First-principles data

formula  space group  method  shear modulus [GPa]  Young's modulus [GPa]  Poisson ratio  density [g/cm³]  hydrostatic bulk modulus [GPa]  universal anisotropy index
Ni<sub>3</sub>CoSe<sub>4</sub>  P-43m  r²SCAN  23.4  61.2  0.30  6.14  52.2  0.05
Li<sub>3</sub>Nb<sub>6</sub>O<sub>11</sub>  P-3m1  r²SCAN  65.9  168  0.27  5.38  119  0.62
HfNb3  Immm  r²SCAN  41.1  113  0.38  10  151  0.43
BaScBi<sub>2</sub>  C2/m  r2SCAN+rVV10  18.9  48.7  0.29  6.98  37.9  0.72
Sc<sub>4</sub>Co<sub>2</sub>NiGa  R-3m  r²SCAN  63.8  157  0.23  5.35  98.2  0.18
C<sub>26</sub>H<sub>16</sub>N<sub>8</sub>O<sub>2</sub>  P-1  r2SCAN+rVV10  5.9  15.7  0.32  1.51  13.0  5.4
GaHCl2  C2/c  r2SCAN+rVV10  4.6  11.8  0.29  2.71  9.1  1.9
Sr3TeSe2  Immm  r2SCAN+rVV10  27.8  68.4  0.23  4.65  42.5  0.75